First-principles data

DD-RSH-CAM gives As_{N} in ordered In0.125Al0.875N (Cm, No. 8) (atomically ordered alloy, substitution at the 2a Wyckoff site, 4 neighbouring Al atoms, average site–Al distance 1.94 Å) a nearest-neighbour distance dNN of As (neighbour: N), charge +6 of 1.82 Å, a magnitude of the As displacement from its lattice site for defect charge +6 of 1.46 Å, a nearest-neighbour distance dNN of As (neighbour: N), charge +2 of 1.99 Å, a magnitude of the As displacement from its lattice site for defect charge +2 of 0.33 Å, a nearest-neighbour distance dNN of As (neighbour: Al), charge +1 of 2.32 Å and a magnitude of the As displacement from its lattice site for defect charge +1 of 0.08 Å.
r²SCAN+rVV10 predicts that 1,2,4-triazole adsorbed on a-SiO2 (4.1 OH/nm²) (1.45 nm² of surface per supercell) (remark: one patch of a glass that a learned potential made; the slab has a lower form) has a change in the surface-normal dipole moment per cell on adsorption, positive if its positive end is on the vacuum side of 0.12 e Å, a shift in the adsorption energy due to zero-point vibrations of 0.06 eV and an entropy of adsorption in the harmonic approximation at 250 °C and 1 bar of -174 J/(mol K).
detailed balance with unit sticking on rev-vdW-DF2 predicts that Nb(N(CH3)2)5/NbSi2(10-12) (Si-terminated) (remark: this method missed its lab check on binding energies) has a lg(k_des/s⁻¹) at T = 200 °C of 8.7, a lg(k_des/s⁻¹) at T = 300 °C of 10.4 and a lg(k_des/s⁻¹) at T = 400 °C of 11.5.
optB88-vdW//rev-vdW-DF2 predicts that dissociation of adsorbed Ru(CH3CH) into Ru* and CH3CH* on Ru(10-15) (remark: the same calculation in rev-vdW-DF2 missed its lab check) has a forward activation barrier from the adsorbed reactant of 0.67 eV.